First-principles data

| Crystal | Case | Theory | Remark | Change in slab spin moment due to the molecular overlayer (ferromagnetic state) [μB per molecule] |
|---|---|---|---|---|
| unmodified nickel (111) | ordered monolayer of the phosphonic acid C6H7O3P (R-PO(OH)2 → RPO3* + H2, R = phenyl), molecular coverage 4.81 nm⁻², 2 per periodic cell | BEEF-vdW on rev-vdW-DF2 geometries | not checked against measurements; uncertain by about 0.2 μB | 0.7 |